formula, case, functional, remark, result
clean Si0.5Ge0.5(100)-p(2×2) with buckled dimers, "N atom (bonded to 2 H and C, and to Si of the surface) of intact adsorbed aniline, adsorbate coverage of 0.82 per nm²", r2SCAN ΔSCF on r2SCAN+rVV10 geometries, one random arrangement of the alloy, "E_B(N 1s) (adsorbate-free surface E_vac = 0, calibrated to one experimental line) 406.35 eV"
amorphous ZrO2 between TiN(001) electrodes with 5.2 more O per nm², N atom (bonded to 6 Ti at 2.07 to 2.15 Å; 3.0 Å from the defect's centre; 2.2 Å into the electrode from the electrode's other outer plane) at O on N's site (4.3 Å into the electrode from the electrode's outer plane) in a stack, LAK ΔSCF on r2SCAN geometries, atoms' shifts narrowly missed their lab check; one small model of the interface, "Fermi-level-referenced N 1s binding energy (calibrated with one measured line) 397.17 eV; ΔBE of N 1s (reference: mean line inside the electrode, defect absent) -0.06 eV"
monoclinic HfO2(010) between TiN(001) electrodes with 7.5 more O per nm², N atom (bonded to 1 N at 1.40 Å and 3 Ti at 2.01 to 2.07 Å; 2.6 Å from the defect's centre; in the electrode's outer plane) at interstitial O (0.3 Å into the electrode from the electrode's outer plane) in a stack, LAK ΔSCF on r2SCAN geometries, atoms' shifts narrowly missed their lab check; one small model of the interface; includes a wider rearrangement of the stack; atoms move off their sites, "Fermi-level-referenced N 1s binding energy (calibrated with one measured line) 397.49 eV; ΔBE of N 1s (reference: mean line inside the electrode, defect absent) 0.50 eV"
clean β-Si3N4(10-10) surface, "N atom (in C6H17HfN3; bonded to 2 C and Hf; one of 2 alike) of reacted Hf(NMe2)4 (split into C6H17HfN3 (on N and Si), H (on N) and C2H6N (on Si)), adsorbate coverage of 0.76 per nm²", r2SCAN ΔSCF on r2SCAN+rVV10 geometries, "its lab check passed, but had no case like this; other products may be lower", "E_B(N 1s) (adsorbate-free surface E_vac = 0, calibrated to one experimental line) 403.92 eV; N 1s chemical shift referenced to the substrate's own N 1s line 0.40 eV; initial-state term of ΔE_B(N 1s) relative to the substrate line 0.43 eV; N 1s final-state shift vs. the substrate line -0.03 eV"